First-principles data

We ran vdW-DF-cx on CrSe2 (P-3m1) and found that its E<sub>form</sub> is -0.46 eV per atom.